First-principles data

r²SCAN+rVV10 predicts that CHF3/(2×2)-O/Ir(111) with a quarter monolayer of fcc-site O (molecular adsorption, coverage 0.98 nm⁻²) has a shortest nonbonded F···Ir distance between adsorbate F and surface Ir of 2.79 angstrom, a largest Δr(C–F) upon adsorption of 0.022 angstrom and a largest Δr(C–H) upon adsorption of 0.000 angstrom.